DFT results

F2 on O-precovered Mo(110) (half monolayer, threefold hollows, 2×1 periodicity) (coverage 0.89 per nm², reacted: split into 2 × F (on Mo), 1 F-F bond opened) was studied in rev-vdW-DF2, where its shortest bond from adsorbate F to surface Mo equals 2.11 Å.